Within r²SCAN with half a core hole, an O atom (of a hydroxyl; neighbours Ga at 1.90 Å (which has 4 O), Ga at 1.95 Å (5 O); H at 1.002 Å; 1.0 Å from the defect) at interstitial H (charge +1; as a hydroxyl; nearest metals Ga at 2.2 Å, Ga at 2.4 Å, Ga at 2.5 Å, In at 2.9 Å and Ga at 3.3 Å) in amorphous In-Ga-O with In:Ga = 1:2 (remark: such values missed their lab check; a learned potential made the glass) is found to have a shift of the onset of the O K-edge absorption (relative to the same atom without the defect) of 1.48 eV and a shift of the centroid of the O K-edge absorption (relative to the same atom without the defect) of 1.01 eV.

An O atom (of a hydroxyl; neighbours Zn at 2.09 Å (which has 4 O), In at 2.28 Å (6 O), In at 2.52 Å (6 O); H at 0.977 Å; 0.98 Å from the defect) at interstitial H (charge +1; as a hydroxyl; nearest metals Zn at 2.4 Å, Zn at 2.6 Å, In at 2.7 Å, Ga at 3.0 Å and In at 3.0 Å) in a-InGaZnO4 (cooling rate 270 K/ps) was studied in r²SCAN with half a core hole (remark: such values missed their lab check; a learned potential made the glass; includes a lasting rearrangement of the glass), where its shift of the onset of the O K-edge absorption (relative to the same atom without the defect) equals 1.33 eV and its shift of the centroid of the O K-edge absorption (relative to the same atom without the defect) equals 1.02 eV.

An O atom (neighbours Ga at 1.88 Å (which has 4 O), In at 2.09 Å (5 O), In at 2.13 Å (5 O); 2.59 Å from the defect) at an O vacancy (charge +2; the missing O was bonded to 4 In; nearest metals In at 2.1 Å, In at 2.2 Å, In at 2.4 Å, In at 2.7 Å and In at 3.2 Å) in amorphous In-Ga-O with In:Ga = 2:1 was studied in r²SCAN with half a core hole (remark: such values missed their lab check; a learned potential made the glass), where its shift of the onset of the O K-edge absorption (relative to the same atom without the defect) equals -0.50 eV and its shift of the centroid of the O K-edge absorption (relative to the same atom without the defect) equals 0.15 eV.

An O atom (neighbours Ga at 1.85 Å (which has 4 O), Ga at 1.92 Å (4 O), Zn at 1.96 Å (4 O); 2.76 Å from the defect) at an O vacancy (charge 0; the missing O was bonded to 2 Ga and 1 Zn; nearest metals Zn at 1.5 Å, Ga at 1.9 Å, Ga at 2.4 Å, Zn at 3.2 Å and Zn at 3.4 Å) in amorphous Ga-Zn oxide (Ga:Zn = 1:2) was studied in LAK with a full core hole on r²SCAN geometries (remark: such values missed their lab check; a learned potential made the glass), where its shift of the onset of the O K-edge absorption (relative to the same atom without the defect) equals -0.20 eV and its shift of the centroid of the O K-edge absorption (relative to the same atom without the defect) equals -0.19 eV.

Within r²SCAN with half a core hole, an O atom (of a hydroxyl; neighbours Ga at 1.84 Å (which has 4 O), Ga at 1.89 Å (5 O); H at 1.044 Å; 1.04 Å from the defect) at interstitial H (charge +1; as a hydroxyl; nearest metals Ga at 2.3 Å, Ga at 2.4 Å, Zn at 2.4 Å, Ga at 2.7 Å and Ga at 2.8 Å) in amorphous Ga-Zn-O with Ga:Zn = 5:1 (remark: such values missed their lab check; a learned potential made the glass) is found to have a shift of the onset of the O K-edge absorption (relative to the same atom without the defect) of 1.68 eV and a shift of the centroid of the O K-edge absorption (relative to the same atom without the defect) of 1.79 eV.

Within LAK with a full core hole on r²SCAN geometries, an O atom (of a hydroxyl; neighbours Ga at 1.91 Å (which has 5 O), In at 2.37 Å (6 O); H at 0.974 Å; 0.97 Å from the defect) at interstitial H (charge +1; as a hydroxyl; nearest metals Ga at 2.3 Å, Ga at 2.6 Å, In at 2.6 Å, In at 3.0 Å and Ga at 3.0 Å) in amorphous InGaZnO_x (In/Ga/Zn molar ratio 2/3/1) (remark: such values missed their lab check; a learned potential made the glass) is found to have a shift of the onset of the O K-edge absorption (relative to the same atom without the defect) of 1.84 eV and a shift of the centroid of the O K-edge absorption (relative to the same atom without the defect) of 0.76 eV.

Within r²SCAN with half a core hole, an O atom (neighbours Zn at 1.91 Å (which has 4 O), Zn at 1.98 Å (4 O), In at 2.20 Å (5 O), In at 2.39 Å (6 O); 2.67 Å from the defect) at an O vacancy (charge +2; the missing O was bonded to 3 In and 1 Zn; nearest metals In at 2.2 Å, In at 2.6 Å, Zn at 2.7 Å, In at 2.7 Å and In at 3.3 Å) in amorphous In-Ga-Zn oxide (In:Ga:Zn = 2:1:1) (remark: such values missed their lab check; a learned potential made the glass; includes a lasting rearrangement of the glass) is found to have a shift of the onset of the O K-edge absorption (relative to the same atom without the defect) of 0.00 eV and a shift of the centroid of the O K-edge absorption (relative to the same atom without the defect) of -0.32 eV.